Calculated properties

gallium nitride, complex of a F dopant on a N site and a Ga vacancy, ground-state configuration in each charge state / DD-r²SCAN (remark: the spin is unsure; not checked against measurements) / lowest principal value of the elastic dipole (positive if it expands the crystal) (charge +1, Fermi level at the valence band top) 4.2 eV / middle principal value of the elastic dipole (positive if it expands the crystal) (charge +1, Fermi level at the valence band top) 7.0 eV / highest principal value of the elastic dipole (positive if it expands the crystal) (charge +1, Fermi level at the valence band top) 9.9 eV